First-principles data

compound & system & theory & remark & result \\
\hline
aqueous reaction Si(OH)$_3$-OH + H$_3$PO$_4$ (Si-O bond cleavage) & explicit solvation by 4 further H2O, 1 mol dm⁻³ etchant, by an associative mechanism & r²SCAN-D4/SMD//B3LYP-D4 & this method missed its lab check & Gibbs energy of the third transition state relative to the separated reactants (Si-O breaks, 25 °C) 45.0 kJ/mol; Gibbs energy of the product complex relative to the separated reactants (25 °C) 6.6 kJ/mol \\
aqueous cleavage of the Si-C bond of SiF3-C≡CH (a cluster model of a low-k film, as made or after a plasma) by OH⁻ & explicit solvation by 3 further H2O, 1 mol dm⁻³ etchant, by an associative mechanism & LC-ωPBE-D3(BJ)/SMD//B3LYP-D4 & this method missed its lab check; in ωB97M-V/SMD it lies below a neighboring minimum, so is no barrier from that side & Gibbs energy of the third transition state relative to the separated reactants (2 H transfers, 25 °C) -10.2 kJ/mol \\
the aqueous oxidation of the Ge-Si bond of Ge(OH)3-SiH3 (a cluster model of SiGe) by H2O2 with HF & 3 further explicit waters, etchant at 1 mol/L, its parts already together, multistep oxidation & LC-ωPBE-D3(BJ)/SMD//B3LYP-D4 & this method missed its lab check; in ωB97M-V/SMD it lies below a neighboring minimum, so is no barrier from that side & Gibbs energy of the third transition state relative to the separated reactants (2 H transfers, 25 °C) 25.6 kJ/mol \\
the aqueous cleavage of the Si-N bond of Si(NH2)2-NH in the ring Si(NH2)2NH(SiH2NH)3 (a cluster model of silicon nitride) by water & 3 further explicit waters, in pure water, associative path & ωB97M-V/C-PCM//B3LYP-D4 & this method missed its lab check; in ωB97M-V/SMD it lies below a neighboring minimum, so is no barrier from that side & Gibbs energy of the third transition state relative to the separated reactants (H transfer, 25 °C) 50.3 kJ/mol \\